Calculated properties

* Zr2Rh5Si (space group Pbam): r²SCAN states at the Fermi level 0.43 per eV per atom
* PbUO2(SeO3)2 (space group Pmc21): r²SCAN electron density of states mass 38 m_e, effective density of conduction states at 300 K 5.8e+21 per cm³, distance to the next conduction band 0.00 eV, hole mass 4.7 m_e, hole density of states mass 5.3 m_e, effective density of valence states at 300 K 3.1e+20 per cm³
* Ba5As4 (space group Cmce): r2SCAN+rVV10 nearest neighbours (As–As) 2.54 Å, nearest neighbours (Ba–As) 3.28 Å
* TaNbCrMn (space group P4mm): r²SCAN interband ε2 (3 eV) 28, interband ε2 (5 eV) 16
* YNiGa2 (space group Cmcm): r²SCAN shear modulus 55.6 GPa, Young's modulus 141 GPa, Poisson ratio 0.27, density 6.95 g/cm³, hydrostatic bulk modulus 96.6 GPa, universal anisotropy index 0.74
* SrRuRhSb2 (space group I-4m2): r²SCAN field gradient Vzz (Sr) -2.72 ×10²¹ V/m², field gradient's asymmetry (Sr) 0.00, quadrupole coupling size (Sr) 20.0 MHz, highest NQR line (Sr) 3.34 MHz, field gradient Vzz (Ru) -2.97 ×10²¹ V/m², field gradient's asymmetry (Ru) 0.00
* Sc6Ag5In (space group Cmmm): r²SCAN reflectance (450 nm) 40 %, reflectance (550 nm) 38 %, reflectance (633 nm) 43 %, reflectance (650 nm) 44 %
* EuSi6 (space group Cmcm): r²SCAN site moments (Eu) 6.84 μB
* La5Sb4Te (space group Immm): r2SCAN+rVV10 colour CIELAB (L*) 67, colour CIELAB (a*) -1, colour CIELAB (b*) 0.00, colour CIELAB (C*) 1
* In2O(AsO4) (space group P-1): r²SCAN elastic constant (C44) 46.3 GPa, elastic constant (C55) 53.0 GPa, elastic constant (C66) 37.3 GPa, elastic constant (C14) 8.1 GPa, elastic constant (C15) -1.8 GPa, elastic constant (C16) -6.6 GPa
* Y2Pt4GaAl3 (space group P-4m2): r²SCAN formation energy -1.17 eV per atom
* Ta3CoGa2C (space group Fd-3m): r²SCAN plasma frequency 2.32 eV, rms Fermi velocity 2.83 ×10⁵ m/s, resistivity times mean free path 28.2 ×10⁻¹⁶ Ω m²